Crystal	Case	Method	d(Si-C) of the new bond, product [Å]
otherwise H-covered 4H-SiC(000-1) with bilayer steps	reaction SiH2Cl* + H* → SiH2* + HCl(g) (elimination from an adsorbed fragment; the group's Cl leaves with the other site's H, and its Si atom bonds to that site) at an atom of a step's edge and the lower terrace's nearest (Si-SiH2Cl and C-H), 2.62 nm² cell	r2SCAN+rVV10	1.93